Task: estimate the r²SCAN result for the (100) surface of Rh3Sn (I4/mmm) (5.9 Å film).
Answer: surface energy 1.82 J/m²

Q: What does BLYP give for KCO2H (100) (Cmcm, No. 63) (11.7 Å slab) (remark: doubtful: it includes the strain energy of another functional's geometry)?
A: The surface energy is 0.20 J/m².

Task: estimate the MACE-MPA-0 (machine-learned potential) result for Y3NiIn2Ga3 (10-10) (P-62m, No. 189) (18.4 Å slab).
Answer: surface energy 0.81 J/m²

Q: What does MACE-MPA-0 (machine-learned potential) give for the (110) surface of ZrRuFeSn (F-43m) (8.9 Å film)?
A: The surface energy is 1.56 J/m².

Task: estimate the HSE06 result for AgInSn (11-20) (R3m, No. 160) (6.7 Å slab) (remark: doubtful: it includes the strain energy of another functional's geometry).
Answer: surface energy 0.31 J/m²

Task: estimate the r2SCAN+SOC result for LaAgCu (001) (C2/m, No. 12) (11.5 Å slab) (remark: doubtful: it includes the strain energy of another functional's geometry).
Answer: surface energy 0.95 J/m²

Q: What does r²SCAN give for Ba2Cu4Zn5 (100) (C2/m, No. 12) (10.2 Å slab)?
A: The surface energy is 1.00 J/m².

Task: estimate the PET-OMAD-S (machine-learned potential) result for La3P2 (11-20) (R-3m, No. 166) (6.2 Å slab).
Answer: surface energy 0.81 J/m²

Task: estimate the HSE06 result for the (110) surface of MoNiAu2 (P4mm) (7.8 Å film) (remark: doubtful: it includes the strain energy of another functional's geometry).
Answer: surface energy 1.50 J/m²

Q: What does MACE-MPA-0 (machine-learned potential) give for the (10-10) surface of Ti3MoAl2 (P-3m1) (15.4 Å film)?
A: The surface energy is 1.98 J/m².

Q: What does r²SCAN give for Ru2PtCuAl2 (100) (Cmmm, No. 65) (8.3 Å slab)?
A: The surface energy is 2.28 J/m².

Q: What does PBEsol+U give for the (100) surface of CdZn3S4 (Pmn21) (9.6 Å film) (remark: doubtful: it includes the strain energy of another functional's geometry)?
A: The surface energy is 0.45 J/m².